First-principles data

Formula  Case  Functional  Remark  Result
amorphous In-Zn oxide (In:Zn = 5:1)  O atom (of those within 4 Å) whose 1s level changes most at an O vacancy (charge +2)  LAK with a full core hole on r²SCAN geometries  such values missed their lab check; a learned potential made the glass; some sites aren't minima in HSE06; some sites include a lasting rearrangement of the glass  shift of the centroid of the O K-edge absorption (relative to the same atom without the defect, mean over 34 sites) -0.09 eV; shift of the centroid of the O K-edge absorption (relative to the same atom without the defect, lowest of 34 sites) -0.79 eV; shift of the centroid of the O K-edge absorption (relative to the same atom without the defect, highest of 34 sites) 0.75 eV; scatter (1σ) of the shift of the centroid of the O K-edge absorption (over 34 sites) 0.34 eV; shift of the centroid of the O K-edge absorption (relative to the same atom without the defect, mean over the 4 sites where it's bonded to 2 In and 1 Zn) -0.09 eV; shift of the centroid of the O K-edge absorption (relative to the same atom without the defect, mean over the 7 sites where it's bonded to 3 In) 0.04 eV
amorphous indium gallium zinc oxide with an atomic ratio of In:Ga:Zn = 2:1:2  O atom (of those within 4 Å) whose 1s level changes most at an O vacancy (charge 0)  r²SCAN with half a core hole  such values missed their lab check; a learned potential made the glass; some sites may ionize in a larger cell; some sites include a lasting rearrangement of the glass  shift of the centroid of the O K-edge absorption (relative to the same atom without the defect, mean over 27 sites) -0.08 eV; shift of the centroid of the O K-edge absorption (relative to the same atom without the defect, lowest of 27 sites) -0.48 eV; shift of the centroid of the O K-edge absorption (relative to the same atom without the defect, highest of 27 sites) 0.46 eV; scatter (1σ) of the shift of the centroid of the O K-edge absorption (over 27 sites) 0.23 eV; shift of the centroid of the O K-edge absorption (relative to the same atom without the defect, mean over the 5 sites where it's bonded to 2 In, 1 Ga and 1 Zn) -0.21 eV
amorphous InZnO_x (In/Zn = 1/5)  O atom (of those within 4 Å) whose 1s level changes most at an O vacancy (charge 0)  r²SCAN with half a core hole  such values missed their lab check; a learned potential made the glass; some sites may ionize in a larger cell; some sites include a lasting rearrangement of the glass  shift of the centroid of the O K-edge absorption (relative to the same atom without the defect, mean over 24 sites) -0.12 eV; shift of the centroid of the O K-edge absorption (relative to the same atom without the defect, lowest of 24 sites) -0.65 eV; shift of the centroid of the O K-edge absorption (relative to the same atom without the defect, highest of 24 sites) 0.35 eV; scatter (1σ) of the shift of the centroid of the O K-edge absorption (over 24 sites) 0.26 eV; shift of the centroid of the O K-edge absorption (relative to the same atom without the defect, mean over the 9 sites where it's bonded to 1 In and 3 Zn) -0.13 eV; shift of the centroid of the O K-edge absorption (relative to the same atom without the defect, mean over the 8 sites where it's bonded to 4 Zn) -0.11 eV